Calculated properties

r2SCAN+rVV10//rev-vdW-DF2 run on solid Pd(C12H28NP2Te2)2 (C12H28NP2Te2 has SMILES CC(C)P(=[Te])(N=P([Te-])(C(C)C)C(C)C)C(C)C), molecular crystal, space group P-1, 1 formula unit per primitive cell (remark: the same calculation in rev-vdW-DF2 missed its lab check on differences between like compounds) finished: sublimation enthalpy at 298 K = 223.6 kJ/mol
PBE0-D4//rev-vdW-DF2 run on solid Rh(C6H8)(C5H4Me) (C6H8 has SMILES C1=CCCC=C1), molecular crystal, space group P21/c, 4 formula units per primitive cell, hypothetical packing copied from the Ir analogue (remark: the same calculation in rev-vdW-DF2 missed its lab check on differences between like compounds) finished: sublimation enthalpy at 298 K = 86.5 kJ/mol
rev-vdW-DF2 run on the sublimation 1/2 Al2(C8H15N2)2(Et)4(s) → AlC12H25N2(g) (C8H15N2 has SMILES CCC(C)N=C1CCC[N-]1), molecular crystal, space group P21/c, 2 formula units per primitive cell (remark: this method missed its lab check on differences between like compounds; this functional's sublimation energies depend on the pseudopotentials) finished: sublimation enthalpy at 298 K = 136.4 kJ/mol
rev-vdW-DF2 run on solid C9H18N3O6Sb (SMILES CN(C)C(=O)[O][Sb]([O]C(=O)N(C)C)[O]C(=O)N(C)C), molecular crystal, space group P21/c, 4 formula units per primitive cell (remark: this method missed its lab check on differences between like compounds; this functional's sublimation energies depend on the pseudopotentials) finished: sublimation enthalpy at 298 K = 142.9 kJ/mol
rev-vdW-DF2 run on sublimation Ga2(C7H10F6NO2)2(Me)4(s) → Ga2(C7H10F6NO2)2(Me)4(g) (C7H10F6NO2 has SMILES COCCNCC([O-])(C(F)(F)F)C(F)(F)F), molecular crystal, space group P21/c, 2 formula units per primitive cell, hypothetical packing copied from the In analogue (remark: this method missed its lab check on differences between like compounds; the molecule's bonds changed as the crystal relaxed, so its structure may be wrong; the molecule's bonding changes as it leaves the crystal; this functional's sublimation energies depend on the pseudopotentials) finished: sublimation enthalpy at 298 K = 166.2 kJ/mol
r2SCAN+rVV10//rev-vdW-DF2 run on solid Ni(C8H16N3S2)2 (C8H16N3S2 has SMILES CCN(CC)C([S-])=NC(=S)N(C)C), molecular crystal, space group P21/c, 2 formula units per primitive cell (remark: the same calculation in rev-vdW-DF2 missed its lab check on differences between like compounds) finished: sublimation enthalpy at 298 K = 225.4 kJ/mol